DFT results

| formula | symmetry | system | theory | remark | calculated band gap E_g [eV] |
|---|---|---|---|---|---|
| InCl2Br | Cm | - | HSE06+D3 | - | 4.36 |
| SnPtS₂Se₂ | P-6m2, No. 187 | - | optB86b-vdW | - | 0.00 |
| WSi3C4 | Amm2 | -4.5% biaxial strain in the (001) plane | DFT-PBEsol | - | 0.00 |
| CdHg₅S₂Se₄ | P1, No. 1 | under biaxial strain of +1% in the (001) plane, other dimensions fixed | BLYP | - | 0.00 |
| CsPdI3 | C2/m | - | hybrid DFT (HSE06) | - | 2.22 |
| La₂InGaO₆ | R-3, No. 148 | - | PBEsol+SOC | - | 3.33 |
| Rh2CuV | Fm-3m | - | DFT-PBEsol | - | 0.00 |
| B2NP | P3m1 | +3% biaxial strain in the (10-10) plane | DFT (r2SCAN) | - | 0.42 |
| CaGeF6 | R-3 | - | hybrid DFT (HSE06) | - | 8.84 |
| CsK4ClI4 | Immm | - | DFT (r2SCAN) | - | 4.39 |
| BaMgCu₂ | R-3m, No. 166 | - | hybrid DFT (HSE06) | - | 0.00 |
| OsPSb | Pmn2₁, No. 31 | - | hybrid DFT (HSE06) | - | 0.91 |
| Nb2Ta3 | C2/m | - | hybrid DFT (HSE06) | - | 0.00 |
| CdYSn₂ | P4/mmm, No. 123 | - | DFT (LDA) | - | 0.00 |
| InAlSb2 | Pmmn | - | hybrid DFT (HSE06) | doubtful: it relaxed to a cell whose proportions differ from the given one's by over 8% | 0.00 |
| CaPtH₄ | Immm, No. 71 | - | r2SCAN0 | - | 2.81 |